Calculated properties

Formula	Space group	System	Theory	d_NN(Ga), bulk, q = +1 [Å]	Löwdin partial charge of Ga in the bulk for the +1 charge state [e]
Si	#227	interstitial Ga at the 30° Shockley partial, Burgers vector 1/6⟨112⟩, line along ⟨110⟩, glide plane (111), core structure: glide set, with its core atoms paired along the line, one defect per 15.4 Å of line	r²SCAN	2.48	-0.04